DFT results

gaseous MoSF3⁻ (anion of: trifluorosulfidomolybdenum) was studied in ωB97M-V//ωB97X-D3(BJ), where its 2S+1 (ground state) equals 3. gaseous Ta(NtBu)F2⁺ (cation of: (tert-butylimido)difluorotantalum) was studied in ωB97M-V//ωB97X-D3(BJ), where its 2S+1 (ground state) equals 1. gaseous LaCl2 was studied in ωB97M-V//PBE0-D3(BJ), where its ground-state 2S+1 equals 2. Within ωB97M-V//ωB97X-D3(BJ), gaseous ReF (name: rhenium monofluoride) (remark: a ground state's spin is unsure) is found to have a 2S+1 (ground state) of 5. gaseous PdO2⁻ (anion of: palladium dioxide) was studied in ωB97M-V//ωB97X-D3(BJ) (remark: a ground state's spin is unsure; spin-contaminated), where its 2S+1 (ground state) equals 2. Within ωB97M-V//ωB97X-D3(BJ), gaseous Sb2 (name: diantimony) is found to have a 2S+1 (ground state) of 1. Within ωB97M-V//PBE0-D3(BJ), gaseous Ag(Me-amd) (Me-amd: N,N'-dimethylacetamidinato) is found to have a ground-state 2S+1 of 1. gaseous Ru(OAc)⁻ (anion of: (acetato)ruthenium) was studied in ωB97M-V//ωB97X-D3(BJ), where its 2S+1 (ground state) equals 5.